DFT results

1. gas-phase dissociative electron attachment e⁻ + GeCl(OMe) → GeCl⁻ + OCH3: PBE0-D3(BJ)//ωB97X-D3(BJ) (remark: not checked against measurements) thermodynamic threshold energy at 0 K 2.42 eV
2. gas-phase dissociative electron attachment e⁻ + Te(iPr)F → TeF + iPr⁻: PBE0-D3(BJ)//ωB97X-D3(BJ) (remark: not checked against measurements) thermodynamic threshold energy at 0 K 2.52 eV
3. dissociative electron attachment to gas-phase InCl$_{3}$(NH$_{3}$) yielding InCl$_{2}$(NH$_{3}$)⁻ + Cl: ωB97M-V//ωB97X-D3(BJ) (remark: not checked against measurements) thermodynamic threshold energy at 0 K 1.32 eV
4. gas-phase dissociative ionization e⁻ + InH2(OMe) → InH(OMe)⁺ + H + 2 e⁻: r²SCAN-D4//ωB97X-D3(BJ) (remark: not checked against measurements) thermodynamic threshold energy at 0 K 9.89 eV
5. the gas-phase dissociative electron attachment e⁻ + SiCl3(OMe) → SiCl3⁻ + OCH3: PBE0-D3(BJ)//ωB97X-D3(BJ) (remark: not checked against measurements) thermodynamic threshold energy at 0 K 1.91 eV
6. gas-phase dissociative ionization e⁻ + ZnMeI → ZnMe + I⁺ + 2 e⁻: CCSD(T)//ωB97X-D3(BJ) (remark: not checked against measurements) thermodynamic threshold energy at 0 K 13.76 eV
7. the gas-phase dissociative electron attachment e⁻ + SiH3(NEtMe) → SiH2(NEtMe)⁻ + H: PBE0-D3(BJ)//ωB97X-D3(BJ) (remark: not checked against measurements) thermodynamic threshold energy at 0 K 2.55 eV
8. gas-phase DEA channel W(CO)(N$_{2}$) + e⁻ → W(N$_{2}$)⁻ + CO: B2GP-PLYP-D3(BJ)//ωB97X-D3(BJ) (remark: not checked against measurements; a ground state's spin is unsure) thermodynamic threshold energy at 0 K 0.57 eV
9. gas-phase dissociative electron attachment e⁻ + SiMeF2 → SiMeF⁻ + F: CCSD(T)//ωB97X-D3(BJ) (remark: not checked against measurements) thermodynamic threshold energy at 0 K 4.81 eV
10. ionizing electron–Cu(N$_{2}$) collision yielding N$_{2}$⁺ + Cu + 2e in the gas phase: r²SCAN-D4//ωB97X-D3(BJ) (remark: not checked against measurements) thermodynamic threshold energy at 0 K 15.58 eV
11. gas-phase dissociative ionization e⁻ + SiMeBr2 → SiBr2 + CH3⁺ + 2 e⁻: r²SCAN-D4//ωB97X-D3(BJ) (remark: not checked against measurements) thermodynamic threshold energy at 0 K 12.27 eV
12. gas-phase dissociative ionization e⁻ + TaF5(PMe3) → TaF4(PMe3)⁺ + F + 2 e⁻: B2GP-PLYP-D3(BJ)//ωB97X-D3(BJ) (remark: not checked against measurements) thermodynamic threshold energy at 0 K 12.24 eV